formula	method	remark	result
Rh2Sb/β-Ga2O3 (-201) stack	r2SCAN	-	interface energy per unit area 1.65 J m-2
amorphous In0.7Ti0.3O1.65/GaN interface	dielectric-dependent PBE0	a learned potential made the glass	calculated Eg of the dielectric 3.632 eV
a-SiO2/mostly crystalline HfO2 interface with a 75/25 Mg/Li mixed-oxide layer	r2SCAN	a learned potential made the glass	threshold voltage shift -0.521 V; additional thickness 1.381 Å; energy per cation with respect to the bulk crystalline oxide -0.094 eV
MoSi2/Si (100) stack, with segregated Sr	r2SCAN with HSE06 band edges	this method failed its lab check	n-type barrier height 0.49 eV; p-type barrier height 0.63 eV
Ti5Si3 (0001) [P63/mcm]/GeSb2Te4 (0001) [R-3m] interface	r2SCAN+rVV10	-	minimum distance across the interface d_min 2.75 Å; interface dipole Δ -1.51 eV
Pd (001)/ZrO2 (110) (polar orthorhombic hafnia type) interface	r2SCAN+rVV10 with HSE06 band edges	-	n-type barrier height 2.87 eV
1L-GeS/1L-ZrSe3	r2SCAN+rVV10 with HSE06 band edges	this method failed a lab check: barrier for holes	valence band discontinuity ΔEv (positive if higher in the bottom layer) -0.310 eV
TaB2 (10-12) [P6/mmm]/MgSe2 (100) [Pa-3] interface	r2SCAN+rVV10	this method failed a lab check: work of separation	work of interfacial separation 2.68 J m-2
Ge2As2Te5 (0001) [P-3m1]/Ca5P3O12F (11-20) [P63/m] interface	r2SCAN+rVV10	-	work of interfacial separation 0.31 J m-2; minimum distance across the interface d_min 2.68 Å; interface dipole Δ 0.29 eV
Pb2OClF (111) [Cmme]/Li3Sb (111) [Fm-3m] interface	r2SCAN+rVV10	-	work of interfacial separation 0.94 J m-2; minimum distance across the interface d_min 1.76 Å; interface dipole Δ -0.64 eV
Sb2S3 (100) [Pnma]/RbAu (100) [Pm-3m] heterostructure	r2SCAN+rVV10 with HSE06 band edges	-	valence band discontinuity ΔEv (positive if higher in the film) -0.44 eV; conduction band discontinuity ΔEc (positive if higher in the film) 1.17 eV
NbB (010) [Cmcm]/HfO2 (11-1) [P21/c] interface	r2SCAN+rVV10	-	minimum distance across the interface d_min 2.16 Å; interface dipole Δ 0.09 eV
P63/mmc Pt2Si3(0001) on P63/mmc Re(0001)	r2SCAN+rVV10	-	work of interfacial separation 4.05 J m-2; minimum distance across the interface d_min 2.35 Å; contact potential difference Φ(film) − Φ(substrate) -0.60 eV
single-layer MoSSe (S side down) contacted by Sn (100)	r2SCAN+rVV10 with HSE06 band edges	this method failed a lab check: a barrier's change between two contacts, against spectra	n-type barrier height 0.367 eV; p-type barrier height 1.58 eV
YIr2 (111) [Fd-3m] contact to BaCO3 (100) [Pnma]	r2SCAN+rVV10 with HSE06 band edges	this method failed a lab check: a barrier's change between two metals on one substrate	n-type barrier height 2.45 eV; p-type barrier height 3.81 eV
BaTe (100) [Fm-3m]/HfZrO4 (001) [P-1] [baddeleyite (001)] heterostructure	r2SCAN+rVV10 with HSE06 band edges	-	valence band discontinuity ΔEv (positive if higher in the film) 2.53 eV; conduction band discontinuity ΔEc (positive if higher in the film) -0.79 eV